Compound & Space group & Functional & Result \\
\hline
rhombohedral Mg2AlCr3S8 & R-3m & DFT-r2SCAN & mean Bader charge on magnesium atoms 1.67 e; mean Bader charge on aluminum atoms 2.37 e; mean Bader charge on chromium atoms 1.44 e; mean Bader charge on sulfur atoms -1.25 e \\
rhombohedral Co2NiCu & R-3m & DFT-r2SCAN & cell volume per atom 10.9 Å³/atom \\
cubic NpBi & Fm-3m & r²SCAN+rVV10 & dip position in the reflection spectrum 480 nm; reflectance at the dip 38 % \\
rhombohedral K2Zr(NH2)6 & R-3c & DFT-r2SCAN & closest N–H contact distance 1.02 Å; closest Zr–N contact distance 2.21 Å; closest K–N contact distance 3.00 Å \\